Calculated properties

When an F atom (bonded to Ti of the surface) of reacted octafluorocyclobutane (split into F (on Ti), C4F5 (on Ti) and 2 × F (on Si and Ti)) on bare C54-phase TiSi<sub>2</sub>(001) (coverage 0.64 × 10¹⁴ cm⁻²) is calculated with r2SCAN+rVV10 (remark: the thin slab distorts; the surface is metastable, as it has a lower form; other products may be lower), the fluorine–titanium bond distance to the surface is 1.79 Å and the height relative to the topmost heavy atom of the surface before adsorption is 1.9 Å.

When a surface F atom (bonded to 2 Ti; 0.6 Å below the surface's top heavy atom; one of 6 alike) of fluorinated rutile-type TiO<sub>2</sub>(110) with 5.2 F/nm² in on-top sites and 5.2 F/nm² in bridge sites is calculated with r2SCAN+rVV10 (remark: one of several forms of this termination; the surface is metastable, as it has a lower form), the F–Ti bond length is 1.97 Å.

When an F atom (bonded to Ti of the surface; one of 2 alike) of reacted XeF2 (split into Xe (on Ti) and 2 × F (on Ti)) on bare TiN(100) (coverage 0.86 per nm²) is calculated with r2SCAN+rVV10 (remark: other products may be lower), the fluorine–titanium bond distance to the surface is 1.82 Å and the height relative to the topmost heavy atom of the surface before adsorption is 2.0 Å.